According to DFT (PBEsol), the band of the O-H stretch of hydrogen-bonded OH bonded to Si (the higher in wavenumber of 2 such; one mode per cell) at the reacting site after the step O-H* + SiPh(OMe)3 → O-SiPh(OMe)2* + MeOH on α-cristobalite SiO2(101) with 4.9 single silanols per nm² (1.6 nm² cell) (remark: not checked against measurements; the product may have lower forms) has an IR intensity per cell from the dynamic dipole normal to the surface of 260 km/mol.
According to r2SCAN on r2SCAN+rVV10 geometries, one Ne atom in amorphous phase of HfO2 (remark: not checked against measurements; a learned potential made the glass; in some cells the gas only turns or shifts at the saddle, or a lower path may be missing) has a median activation energy of permeability for 5 model cells (peak of the lowest-barrier path across the glass, gas-phase reference) of 3.05 eV.
According to LAK, B2Ir6Sn5 (space group No. 189) (r2SCAN-optimized geometry) has a resistivity–mean free path product for transport along a, constant-λ approximation of 40.3 ×10⁻¹⁶ Ω m², a ρ₀λ product along c (constant mean free path approximation) of 18.9 ×10⁻¹⁶ Ω m² and a resistivity scaling figure of merit ρλ (constant-λ approximation, from orientation-averaged σ) of 29.3 ×10⁻¹⁶ Ω m².
At the harmonic transition-state theory on optB88-vdW//rev-vdW-DF2 level, the dissociation of adsorbed AlF2I into adsorbed AlFI and F on the Al/Ni-terminated NiAl(110) surface (remark: the same calculation in rev-vdW-DF2 missed its lab check on barriers; a bond is so stretched that an adsorbate may be little more than its pieces) shows a decadic logarithm of the forward rate coefficient in s⁻¹ at 200 °C of 5.6, a decadic logarithm of the forward rate coefficient in s⁻¹ at 300 °C of 6.8 and a decadic logarithm of the forward rate coefficient in s⁻¹ at 400 °C of 7.7.
At the r2SCAN+rVV10 level, t-phase ZrO2 (P42/nmc) with 6.25% Gd (cation-site basis) and 1.56% compensating O vacancies (O-site basis) (-1% biaxial strain relative to the polar phase's (001) plane, lowest-energy orientation for this phase, one Zr30Gd2O63 SQS cell) shows a volume/cation of 33.70 Å³ and a mean biaxial stress (tension positive) of -1.9 GPa.
At the DFT (PBEsol) level, a superlattice of alternating (001) layers of anatase TiO2 and GeO2 (alternating 3 and 1 cation planes, zero stress) (remark: not checked against measurements) shows an energy relative to 0.75 anatase TiO2 + 0.25 rutile GeO2 of 81.9 meV per formula unit.
According to HISS, an unsaturated bond on a Si atom bonded to three O atoms, close to the interface of SiO2 on Si0.5Ge0.5(001) strained to match Si (3.6 Å into the amorphous SiO2 from interface 2, total charge 0, reaction: Si• + HCl → Si-Cl + H) (remark: one path at one site in one model; an end point may not be fully relaxed; not checked against measurements) has an initial-state energy, EIS, with the lone neutral dangling bond and HCl in the gas phase as the energy zero of 0.08 eV, a relative energy of the transition state (zero: separated neutral dangling bond and HCl gas molecule) of 0.60 eV, a final-state energy relative to the isolated neutral dangling bond and gas-phase HCl of -0.39 eV and a ΔE(∞), reactants and products each at infinite separation of -0.46 eV.
At the HSE06 on r2SCAN geometries level, an In atom (bonded to 6 O at 2.10 to 2.38 Å) in amorphous InGaZnO4 of low density (5.24 g/cm³) (defect-free, quenched sample 5) (remark: such values missed their lab check, which had only other elements; a learned potential made the glass; the sign means little, as η is near 1) shows a nuclear quadrupole interaction constant C_Q(¹¹⁵In) of -198 MHz.
According to HSE06 hybrid DFT, an O vacancy near the interface of amorphous Al2O3 on β-Ga2O3(-201) (6.0 Å into the β-Ga2O3 from interface 2, at a site bonded to 4 Ga) (remark: one site in one model) has a total spin moment in charge state 0 of 0.00 Bohr magnetons and a d_min(Ga–Ga) across the vacancy, q = 0 of 2.84 Å.
At the transition-state theory on r2SCAN+rVV10 level, the reaction MoCl5 → MoCl5* (between the inhibitors) at a full inhibitor layer of butylamine (bound by BuNH2 → C4H10N* + ½ H2; 5.9 per nm²), less one molecule per cell, on bare (110) face of molybdenum (10 Pa gas pressure, 1.54 nm² cell) (remark: not checked against measurements; from a constrained structure, not a true saddle; the adsorbed precursor is ionized, so this holds only at about one per cell; the top may be a constrained point on the way into the layer; with estimated vibrations) shows a log10 of the first-order pre-exponential factor for reaction of the adsorbed species in s⁻¹ at 400 °C of 12.2 and a log10[k(400 °C)/s⁻¹] for the adsorbed precursor state reacting of 7.9.
At the HSE06 hybrid DFT level, Hf0.5Zr0.5O2:Co (Pca2₁, 6.25% cation-site substitution, 3.12% of O sites vacant for charge balance) (cell and ions relaxed to zero stress, single Hf15Zr15Co2O62 SQS cell, single-domain state, 1 along the long axis, 3 along P measured from the fluorite phase) (remark: not checked against measurements) shows an elastic constant C44 of 77 GPa, an elastic constant C55 of 73 GPa and an elastic constant C66 of 102 GPa.
At the r2SCAN-D4//ωB97X-D3(BJ) level, the product complex of the gas-phase reaction Al(CH3CH(CH3)O)(CH3)2 + Si(OH)(OSiH3)3 → Al(CH3CH(CH3)O)(CH3)(OH) + Si(CH3)(OSiH3)3 (singlet; second reactant: a molecular model of a lone silanol; surface modeled: silica) (remark: not checked against measurements) shows an enthalpy minus the summed enthalpies of the isolated reactants, all at 298 K of -133.5 kJ mol⁻¹.
According to r2SCAN on r2SCAN+rVV10 geometries, a surface Al atom (bonded to 3 O, and to F of the adsorbate; 0.3 Å above the adsorbate-free surface's top heavy atom) beside intact adsorbed SiF4 on bare, unpassivated (0001) surface of the α polymorph of Al2O3 (at a coverage of 0.73/nm²) (remark: partly dissociated, with a bond stretched by over 18%; a bond of the surface opens) has a ground-state Bader charge of Al of 2.49 e and a Bader atomic charge q(Al) in the core-hole final state, hole charge counted of 2.98 e.
According to DLPNO-CCSD(T)/CBS//B3LYP-D4 plus ωB97M-V/SMD solvation, aqueous Si-O scission with HF as the etching species (Si(OH)3-OSiH3 cluster for SiO2) (1 further explicit water, etchant at 1 mol/L, associative path) (remark: this method missed its lab check; in ωB97M-V/SMD it lies below a neighboring minimum, so is no barrier from that side) has a ΔG(TS3, Si–O cleavage) vs. separated reactants at 25 °C of 37.2 kJ mol⁻¹.
At the r2SCAN+rVV10 level, perovskite SrTiO3 with 1 In for Ti and 1 F for O in 8 formula units (lowest arrangement found, stress-free, space group P1, pseudocubic axes a ≤ b ≤ c) (remark: this method missed its lab check; the cell is polar, so this may be a frozen ferroelectric's response; omits the quantum motion that keeps real SrTiO3 non-polar) shows an a-axis soft-mode frequency of 124 cm⁻¹, a frequency of the soft mode polarized along b of 65 cm⁻¹, a soft-mode frequency along the c axis of 127 cm⁻¹, a relative contribution of the soft mode to the lattice dielectric constant along a of 0.19, a fraction of the b-axis ionic permittivity due to the soft mode of 0.18 and a c-axis soft-mode contribution normalized to the c-axis ionic dielectric constant of 0.10.
According to PBE0-D3(BJ)/SMD//B3LYP-D4 with 12 explicit outer waters, the loss of H⁺ from the neutral complex [Hg(OH)2(H2O)] to give [Hg(OH)3]⁻ in water (remark: the same calculation in ωB97M-V/SMD missed its lab check; the method's mean absolute error on like measurements is 2.2 log units) has a −log Ka at 25 °C of 13.0.
At the r2SCAN on HSE06 geometries level, a P–vacancy defect pair (P_Si–V_N) in β-silicon nitride (charge -1, spin 1/2, on the N site with 3 Si at a mean 1.74 Å, about C1 symmetry, nucleus: Si with 3 N at 1.80 to 1.81 Å, 2.69 Å from the atom with the most spin) (remark: this charge is never the stable one; the isotropic part lacks core polarization) shows an isotropic part of the ²⁹Si hyperfine tensor of -424 MHz and an axial spin-dipolar term b of the ²⁹Si A-tensor (A∥ = a_iso + 2b) of -20.9 MHz.
According to r2SCAN meta-GGA, an O atom (bonded to 1 In, 1 Ga and 1 Zn; 3.13 Å from the defect) at interstitial H (charge +1; as a hydroxyl; nearest metals Ga at 2.4 Å, In at 2.7 Å, In at 2.7 Å, Ga at 2.9 Å and Ga at 3.1 Å) in amorphous oxide with a metal composition of In:Ga:Zn = 4:1:1 (remark: such values missed their lab check; a learned potential made the glass) has a ¹⁷O quadrupole coupling C_Q (eQV_zz/h) of 4.53 MHz and an electric field gradient asymmetry parameter of 0.42.
At the r2SCAN on HSE06 geometries level, a H–O defect pair (H_i–O_i) in diamond cubic silicon (charge 0, spin 1/2, about Cs symmetry, nucleus: O with 2 Si at 1.62 to 1.65 Å, part of the defect, 2.99 Å from the atom with the most spin) (remark: this charge is never the stable one; probably depends on the cell's size; in a test radical the isotropic part was over 25% off the all-electron value) shows an isotropic hyperfine parameter a for ¹⁷O of -8.79 MHz and an electron–nuclear dipolar coupling constant T for ¹⁷O (A∥ = A_iso + 2T) of -0.13 MHz.
At the B3LYP-D4/C-PCM level, the second intermediate in the aqueous cleavage of the Si-O bond of SiF3-OSiH3 (a cluster model of SiO2) by water (helped by ethylenediamine) (3 further explicit waters, etchant at 1 mol/L, associative path; at this point: adduct) shows a length of the Si–O bond to the leaving group of 1.782 Å.
At the DFT (PBEsol) level, chemical (antisite) disorder in hafnium monosilicide (space group No. 62) (S_LRO = 0.75, versus 1 for the ordered crystal and 0 for random site occupancy) (remark: the lattice partly rebuilt itself on relaxing; a cell changed shape, which a film might not allow) shows a root-mean-square displacement of atoms from their ideal lattice positions of 0.49 Å and a largest principal strain against the perfect crystal at equal volume (in any cell, uncertain by up to 2 points) of 3.2 %.
At the ωB97M-V/C-PCM//B3LYP-D4 level, the reaction of HF with Si(OH)(AsH2)(SiH3)2 in water to give SiF(OH)(AsH2)(SiH3) and SiH4 (non-ionized species at 1 mol·L⁻¹ in pure water, solvent not modeled explicitly) (remark: checked against only a few measurements) shows a G(products) − G(reactants) at 25 °C of -141.6 kJ mol⁻¹.
At the rev-vdW-DF2 level, CFC(O)O on Rh(211) shows a net Bader charge of the adsorbate of -0.85 e, a work function change upon adsorption at one adsorbate per 1.07 nm² of 0.35 eV and a highest harmonic vibrational frequency of the adsorbate of 1384 cm⁻¹.
According to ωB97M-V//ωB97X-D3(BJ), the gas-phase dissociation MoF2Cl3⁻ → MoFCl3 + F⁻ (remark: not checked against measurements) has a ΔE of dissociation at 0 K of 4.21 eV.